Computed values

monoclinic SnSi5C6 (space group No. 5), under biaxial strain of +1.6% in the (100) plane
functional: PBEsol
average electron effective mass: 0.29 m₀

Cd4SeTe3 (space group Pmm2), -3% biaxial strain in the (100) plane
functional: r2SCAN+rVV10
average electron effective mass: 0.09 m₀